First-principles data

1. Fe5CoNi4 [P4/mmm]: HSE12s net spin moment 2.17 Bohr magnetons per atom
2. Mn2NiPd [P4/mmm]: r²SCAN+rVV10 (remark: doubtful: it relaxed to a cell whose proportions differ from the given one's by over 8%) net spin moment 2.35 Bohr magnetons per atom
3. Cr₃Pd₂V₃ [R32, #155]: r2SCAN (remark: doubtful) net spin moment 0.41 Bohr magnetons per atom
4. F₆NiRh(11-20) surface [P312, #149], 9.5 Å film: PBEsol (remark: doubtful: the smearing may have much effect on the result) net spin moment 0.37 Bohr magnetons per atom
5. Co₄Ni(001) surface [Immm, #71], 6.1 Å film: r2SCAN net spin moment 1.61 Bohr magnetons per atom
6. Cu₂Ni₇(10-10) surface [P-62m, #189], 17.6 Å film: HSE06 net spin moment 0.63 Bohr magnetons per atom
7. rhombohedral lanthanum cobalt manganite(11-20) surface, 8.2 Å film: PBEsol net spin moment 0.58 Bohr magnetons per atom
8. Ir₂V(101) surface [I4₁/amd, #141], 11.2 Å film: vdW-DF2 net spin moment 0.01 Bohr magnetons per atom
9. CrMnRuSb [F-43m], (110) surface, 8.6 Å film: PBEsol (remark: doubtful: the cells may be in different spin or electronic states, so their differences needn't come from the stated change) net spin moment 1.03 Bohr magnetons per atom
10. AgCoCu₄(110) surface [P4mm, #99], 3.7 Å film: HISS net spin moment 0.33 Bohr magnetons per atom
11. NiTa2F12 [P-1]: rVV10 net spin moment 0.13 Bohr magnetons per atom
12. PdCrO4 [Cmmm], (010) surface, 9.5 Å film: r2SCAN net spin moment 0.18 Bohr magnetons per atom
13. SmOBr (samarium oxybromide) [P4/nmm, #129]: r2SCAN net spin moment 1.67 Bohr magnetons per atom
14. CrHf₂N₃(001) surface [Immm, #71], 18.4 Å film: PBEsol net spin moment 0.45 Bohr magnetons per atom
15. CuNb₂O₆ (copper niobate) [P-1, #2], (100) face, 3.6 Å film: HLE16 (remark: not the ground state) net spin moment 0.11 Bohr magnetons per atom
16. Co₃Cu₃Pt₂ [C222, #21]: PBEsol net spin moment 0.72 Bohr magnetons per atom